formula & space group & system & experiment & theory & electron work function [eV] \\
\hline
Ba1 O3 Ta1 & Pm-3m & (110) slab & - & r²SCAN+rVV10 & 3.27 \\
C4 Sc3 & I4/m & (110) slab & - & r2SCAN & 3.05 \\
CaF2-type PtAl$_{2}$ & - & (331) slab & - & r2SCAN & 4.45 \\
Sc3B4S & R-3m & (01-15) surface & - & r2SCAN & 3.53 \\
Ni1 Rh1 Y2 & Fm-3m & (110) slab, without spin polarization & - & r2SCAN & 3.32 \\
Al1 Ge1 Ni1 & F-43m & (100) slab, without spin polarization & - & r2SCAN & 4.27 \\
Hf2 Nb9 Tc1 & Pmma & (001) slab & - & r2SCAN & 4.51 \\
Sr14Ge11N6 & Pmmn & (011) surface & - & r²SCAN+rVV10 & 3.01 \\
Ba2 Cs1 Ir1 & Cmcm & (041) slab & - & r²SCAN+rVV10 & 2.19 \\
Cu2 Gd1 Mn1 Ni2 & Cmmm & (131) slab & - & r2SCAN & 3.91 \\
Cu1 Ga4 Mg2 & P4/mmm & (214) slab & - & r2SCAN & 3.82 \\
C3 Tc2 Zr2 & C2/m & (101) slab & - & PBEsol & 3.93 \\
Ni1 Rh2 Y3 & Pnma & (001) slab, without spin polarization & - & r2SCAN & 3.12 \\
Al4 Cu1 Zr1 & I4/mmm & (116) slab & - & r2SCAN & 4.45 \\
Cu1 Hf1 & P4/nmm & (102) slab & - & r2SCAN & 4.10 \\
C49 HfSi$_{2}$ & Cmcm & (131) slab & HfSi2 (Cmcm): work function 4.51 eV (298 K) & r2SCAN & 4.40 \\
hcp Co & - & (10-10) slab & Co (P63/mmc): work function 5 eV (approximate mid-value of reported values) & r2SCAN & 4.74 \\
Nb1 Zn2 & P6$_{3}$/mmc & (11-22) slab & - & r2SCAN & 4.24 \\
MgTiON & P4/mmm & (110) surface & - & r2SCAN & 2.12 \\
Cu3 Mn1 & Pm-3m & (111) slab & - & r2SCAN & 4.57 \\
Al6 Cu2 Ni1 & I4/mmm & (103) slab, without spin polarization & - & r2SCAN & 4.31 \\
Sm4TaN5 & C2/m & (100) surface & - & r2SCAN & 3.12 \\
KBaCu2Sb2 & P-3m1 & (10-12) surface & - & r²SCAN+rVV10 & 3.76 \\
Ni2 Pt1 & Immm & (101) slab & - & r2SCAN & 5.02 \\